Computed values

A surface N atom (bonded to 2 H and Si, and to Hf of the adsorbate; donating an H bond to N; level with the adsorbate-free surface's top heavy atom; one of 2 alike) beside the adsorbed product of the step Hf-N-H* + WF6 → Hf-N-WF5* + HF (earlier: HfCl4 binds at N-H and loses Cl as HCl, then NH3 replaces the grafted group's Cl with NH2, releasing HCl (three times)) on β-Si3N4 (0001) facet functionalized with NH2 at 6.0/nm² and NH at 6.0/nm² (adsorbate coverage of 0.67 per nm²) was studied in r²SCAN on r²SCAN+rVV10 geometries (remark: the product may have lower forms), where its Q_Bader of N (ground state) equals -1.64 e, its N Bader charge (core-hole state, incl. hole charge) equals -1.43 e and its range of initial-state N 1s core-level shifts among like atoms (max − min) equals 0.11 eV. Within r²SCAN, F on N's site next to Sn on Ga's site in wurtzite GaN (P63mc) (charge +1, atom: N with 3 Ga at 1.93 to 1.95 Å and 1 Sn at 2.12 Å, 2.1 Å from the defect) is found to have a QTAIM atomic charge of N in the ground state of -1.60 e and a change in N Bader charge relative to the perfect crystal of 0.01 e. A surface N atom (bonded to 3 H and Al; donating an H bond to F, donating 3 H bonds to N; level with the adsorbate-free surface's top heavy atom) beside reacted XeF2 (split into Xe (with no bond to the surface), F (with no bond to the surface) and F (on Al)) on AlN(0001), with NH2 on three in four of the top Al atoms and NH3 on the rest (coverage 1.00 per nm²) was studied in r²SCAN on r²SCAN+rVV10 geometries (remark: the slab has an unscreened polarization field; other products may be lower), where its Q_Bader of N (ground state) equals -1.58 e and its N Bader charge (core-hole state, incl. hole charge) equals -1.45 e. An N atom (in C4H12N2Ti; bonded to 2 C and Ti) of the adsorbed product of the step Ti(NMe2)3* → Ti(NMe2)2* + NMe2* (earlier: Ti(NMe2)4 dissociates at its bond to NMe2) on bare Ru(0001) (coverage 0.99 per nm²) was studied in r²SCAN on r²SCAN+rVV10 geometries (remark: the product may have lower forms), where its Q_Bader of N (ground state) equals -1.26 e. Within r²SCAN on r²SCAN+rVV10 geometries, an N atom (bonded to 2 C and Zr, and to Si of the surface) of intact adsorbed Zr(NMe2)4 on amorphous SiO2 with 4.1 OH groups/nm² (adsorbate coverage of 0.69 per nm²) (remark: one small patch, and a learned potential made the glass; the surface is metastable, as it has a lower form; at best metastable, as a reacted form is lower) is found to have a Q_Bader of N (ground state) of -1.42 e, a N Bader charge (core-hole state, incl. hole charge) of -1.27 e and a Bader electron gain ΔN of the adsorbate in response to core ionization (overestimates the transferred charge) of 0.14.